First-principles data

Calculations on Ag₂NiMn₂S₆ [C2/m] with r²SCAN yield a stiffness matrix element C11 of 110 GPa, a stiffness matrix element C12 of 31.7 GPa, a stiffness matrix element C13 of 32.8 GPa, a stiffness matrix element C22 of 103 GPa, a stiffness matrix element C23 of 27.4 GPa and a stiffness matrix element C33 of 138 GPa.
Calculations on BaCrP2O7 [P-1] with r²SCAN+U yield a stiffness matrix element C11 of 205 GPa, a stiffness matrix element C12 of 37.4 GPa, a stiffness matrix element C13 of 53.3 GPa, a stiffness matrix element C22 of 72.3 GPa, a stiffness matrix element C23 of 27.4 GPa and a stiffness matrix element C33 of 142 GPa.